Simulation summary

harmonic transition-state theory on RPBE//rev-vdW-DF2 predicts that SiF2CH3* → CH3* + SiF2* on Ru(0001) has a log10 of the rate constant of the forward reaction in s⁻¹ at 200 °C of 8.1, a log10 of the rate constant of the forward reaction in s⁻¹ at 300 °C of 8.8, a log10 of the rate constant of the forward reaction in s⁻¹ at 400 °C of 9.3 and a log10 of the reverse rate coefficient in s⁻¹ per surface site at 300 °C, for unit coverages of the reacting species of 7.2. harmonic transition-state theory on optB88-vdW//rev-vdW-DF2 predicts that RhO(CH2CHCHCH2)* → RhO* + CH2CHCHCH2* on Rh(211) (remark: the same calculation in rev-vdW-DF2 missed its lab check on barriers) has a log10 of the rate constant of the forward reaction in s⁻¹ at 200 °C of 9.7, a log10 of the rate constant of the forward reaction in s⁻¹ at 300 °C of 10.4, a log10 of the rate constant of the forward reaction in s⁻¹ at 400 °C of 10.8 and a log10 of the reverse rate coefficient in s⁻¹ per surface site at 300 °C, for unit coverages of the reacting species of 5.8. harmonic transition-state theory on r2SCAN+rVV10//rev-vdW-DF2 gives the reaction CH3CHC(O)CHCCC* + O* → CH2CHC(O)CHCCC* + OH* on the Ir(211) surface (remark: the same calculation in rev-vdW-DF2 missed its lab check on barriers) a base-10 logarithm of the per-site forward rate constant in s⁻¹ at 200 °C and unit coverages of -8.3, a base-10 logarithm of the per-site forward rate constant in s⁻¹ at 300 °C and unit coverages of -4.6, a base-10 logarithm of the per-site forward rate constant in s⁻¹ at 400 °C and unit coverages of -2.0 and a log10 of the reverse rate coefficient in s⁻¹ per surface site at 300 °C, for unit coverages of the reacting species of -7.5. harmonic transition-state theory on RPBE//rev-vdW-DF2 predicts that the reaction OCHNCHO* → CHNCHO* + O* on Cu(111) has a log10 of the rate constant of the forward reaction in s⁻¹ at 200 °C of -12.1, a log10 of the rate constant of the forward reaction in s⁻¹ at 300 °C of -7.7, a log10 of the rate constant of the forward reaction in s⁻¹ at 400 °C of -4.6 and a log10 of the reverse rate coefficient in s⁻¹ per surface site at 300 °C, for unit coverages of the reacting species of 10.9. harmonic transition-state theory on r2SCAN+rVV10//rev-vdW-DF2 gives the splitting of SiI2OCH(CH3)2* into CH3CH(CH3)O* and SiI2* on the C54-TiSi2(111) surface with silicon as the outermost layer (remark: the same calculation in rev-vdW-DF2 missed its lab check on barriers) a log10 of the rate constant of the forward reaction in s⁻¹ at 200 °C of 7.0, a log10 of the rate constant of the forward reaction in s⁻¹ at 300 °C of 8.0, a log10 of the rate constant of the forward reaction in s⁻¹ at 400 °C of 8.8 and a log10 of the reverse rate coefficient in s⁻¹ per surface site at 300 °C, for unit coverages of the reacting species of 10.0. harmonic transition-state theory on rev-vdW-DF2 predicts that the reaction H2* + Cl* → HCl* + H* on Al-terminated γ-TiAl(110) (remark: this method missed its lab check on barriers; a lower path, on which other bonds change too, may exist) has a base-10 logarithm of the per-site forward rate constant in s⁻¹ at 200 °C and unit coverages of -4.6, a base-10 logarithm of the per-site forward rate constant in s⁻¹ at 300 °C and unit coverages of -1.9, a base-10 logarithm of the per-site forward rate constant in s⁻¹ at 400 °C and unit coverages of -0.1 and a log10 of the reverse rate coefficient in s⁻¹ per surface site at 300 °C, for unit coverages of the reacting species of 5.0. harmonic transition-state theory on RPBE//rev-vdW-DF2 gives Si(CH3)3* → Si(CH3)2* + CH3* on Mo(110) a log10 of the rate constant of the forward reaction in s⁻¹ at 200 °C of 6.7, a log10 of the rate constant of the forward reaction in s⁻¹ at 300 °C of 7.7, a log10 of the rate constant of the forward reaction in s⁻¹ at 400 °C of 8.5 and a log10 of the reverse rate coefficient in s⁻¹ per surface site at 300 °C, for unit coverages of the reacting species of 4.1. harmonic transition-state theory on rev-vdW-DF2 gives the surface reaction CH3C(O)CHC(CH2)O* → CH3C(O)CHCCH2* + O* on the Si-terminated PtSi(011) surface (axes b < a < c) (remark: this method missed its lab check on barriers) a log10 of the rate constant of the forward reaction in s⁻¹ at 200 °C of -0.2, a log10 of the rate constant of the forward reaction in s⁻¹ at 300 °C of 2.3 and a log10 of the rate constant of the forward reaction in s⁻¹ at 400 °C of 4.0.